BaIn2PaBr8 (barium indium protactinium bromide) in P2/m
functional: r²SCAN+rVV10
electron effective mass along the b axis: 11 m0
me* at 13° from the (100) plane normal: 17 m0
me* at 13° from c: 25 m0

C9H7BN10 in P-1
functional: r²SCAN+rVV10
effective electron mass at 9° to the [110] direction: 5.1 m0
effective electron mass at 3° to the [1−10] direction: 24 m0
me* (3° from c*): 36 m0

BaMg2O3 (barium magnesium oxide) in Immm
functional: r²SCAN
effective electron mass in the a direction: 0.37 m0
electron effective mass along the b axis: 0.64 m0
effective electron mass in the c direction: 0.95 m0

RbLiPuS3 (rubidium lithium plutonium sulfide) in P21/m
functional: r²SCAN+rVV10
electron effective mass along the b axis: 7.3 m0
effective electron mass at 5° to the [101] direction: 14 m0